Calculated properties

tantalum monoboride (010) on top of potassium peroxide (110); r2SCAN+rVV10 (remark: this method failed a lab check: work of separation); ideal work of separation: 3.43 J/m2